[MACE-MPA-0 (machine-learned potential)] orthorhombic CoNi2Cu4 (space group Imm2, #44): formation energy = 0.08 eV atom⁻¹
[PBEsol] trigonal AgAlS2 (space group P3m1, #156), ε = +2% along [1-100], all other strain components zero (remark: doubtful): reciprocal of the direction-averaged inverse hole effective mass = 0.803 m₀
[PBEsol] rhombohedral Cd3InScO6 (space group R3m, #160): cell volume per atom = 14.7 Å³/atom
[GW (G0W0 from PBE)] FePI (space group Pmn21), +2% uniaxial strain along [010]: calculated lowest direct bandgap = 0.742 eV
[HSE06@PBE] vacancy-ordered double perovskite K2PtBr6 (space group Fm-3m), +1.5% biaxial strain in the (001) plane: calculated band gap Eg = 1.80 eV
[PBE] orthorhombic NaTaO3 (space group Amm2, #38): density = 6.624 g/cc, a = 3.975 angstrom, b-axis length = 5.631 angstrom, c = 5.643 angstrom, average nearest-neighbor distance at the 12-coordinate Na site = 2.819 angstrom; vs lab value: NaTaO3 (perovskite type, Pnma): density 7.119 g/cm³ (X-ray cell volume)
[PBEsol] K2In3Ga3 (space group R3m): a = 5.272 angstrom, c = 24.73 angstrom, density = 5.286 g/cc
[PET-OMat-S (machine-learned potential)] monoclinic Ta8Nb2C5 (space group C2/m, #12), under uniaxial strain of +3% in the [100] direction: cell volume per atom = 14.2 Å³/atom
[PBEsol] trigonal WNbRh3Al7 (space group P312, #149) (remark: doubtful): DOS near EF (about ±0.4 eV) = 0.676 states/eV per atom
[PBE] monoclinic MgCoO2 (space group Cm, #8), (100) in-plane biaxial strain of -0.5%: cell volume per atom = 11.9 Å³/atom
[PBEsol] tetragonal Li2TaNbO6 (space group I4mm, #107), (001) in-plane biaxial strain of +0.75%: strain along the (001) plane normal = -0.640 %
[MACE-MPA-0 (machine-learned potential)] collapsed tetragonal LaFe2As2 (space group I4/mmm): lowest Γ-point phonon frequency excluding acoustic modes (imaginary reported as negative) = 92.31 cm⁻¹